Computed values

Within r2SCAN+rVV10, the Al3Sc(111)/TiSi2(001) (C49 type) interface is found to have a work of separation of 2.31 J/m², a work of adhesion (at most twice the metal's surface energy) of 2.31 J/m², a contact angle of 58 degrees and a spacing of 2.18 Å.
cubic SrSe(100) on paraelectric BaAl2O4(0001) was studied in r2SCAN+rVV10, where its work of separation equals 1.31 J/m², its shortest distance across equals 2.44 Å and its interface dipole equals 0.10 eV.
Within r2SCAN+rVV10, hexagonal GaN(10-10) on orthorhombic Sr2Si(100) is found to have a work of separation of 1.58 J/m², a shortest distance across of 2.48 Å and an interface dipole of 1.72 eV.
P6/mmm LaGa2(10-11) on Pnma Sb2Se3(100) was studied in r2SCAN+rVV10 (remark: this method failed a lab check: work of separation), where its work of separation equals 1.11 J/m².